[HSE06] Cd2Sn3O8 [C2/m]: calculated E_g^dir = 2.924 eV, G_VRH = 39.78 GPa, Young's modulus E in the Hill approximation = 107.5 GPa, polycrystalline Poisson's ratio ν (Hill average) = 0.351, longitudinal sound velocity v_l (polycrystalline) = 5.105 km/s, transverse sound velocity v_t of the polycrystalline aggregate = 2.448 km/s
[HSE06] TlSiP [R3m]: calculated E_g^dir = 0.401 eV
[LDA] Ba3SSe2 [P-3m1], on the lattice of Pb3SSe2: calculated E_g^dir = 1.071 eV
[DD-RSH-CAM] CsRbTe2 [Pmc21]: calculated E_g^dir = 2.393 eV
[HSE06] LaAlTa2O8 [P2/m]: calculated E_g^dir = 3.996 eV
[LDA] HfZr4S3Se7 [P3m1], +3% uniaxial strain along [11-20], other dimensions held: calculated E_g^dir = 0.550 eV
[r2SCAN+rVV10] MgSiO3 [P21/m]: calculated E_g^dir = 5.738 eV [expt.: MgSiO3 (enstatite, Pbca): band gap = 8.8 eV (300 K, normal-incidence specular reflectance)]
[GW (G0W0 from r2SCAN)] Rb2LiSbCl6 [Fm-3m], on the lattice of Rb2LiAlCl6: calculated E_g^dir = 5.269 eV
[PBE0] BeZn2SSe2 [Imm2]: calculated E_g^dir = 3.867 eV
[HSE12s+SOC] Ga5PAs2Sb2 [R3m] (remark: doubtful: the gap is so narrow that the bands may be crossed or inverted): calculated E_g^dir = 0.046 eV
[HSE06] cristobalite-type AlPO4 [I-4], +2.25% uniaxial strain along [100]: calculated E_g^dir = 7.418 eV, strain energy per atom = 0.968 meV per atom, uniaxial stress (+ tensile, − compressive) = 1.311 GPa
[BLYP] Ag4TiTe4 [I-42m], -1.5% biaxial strain in the (110) plane: calculated E_g^dir = 1.034 eV
[MS-PBEl] In3AsS3 [Cm], +1.5% uniaxial strain along [001]: calculated E_g^dir = 0.662 eV
[r2SCAN+D3(BJ)] orthorhombic SiSe2 [Ibam]: calculated E_g^dir = 2.294 eV
[DD-PBE0] tetragonal GeS2 [I-42d]: calculated E_g^dir = 3.960 eV
[DD-PBE0] B1 BaO, +3% shear strain between [001] and [110] (remark: doubtful: differences from other cells or methods may come from unequal k-meshes, smearings or other settings): calculated E_g^dir = 3.934 eV [expt.: unstrained BaO (NaCl type, Fm-3m): smallest direct gap = 3.98 eV (single crystal, 2 K, direct gap at X point)]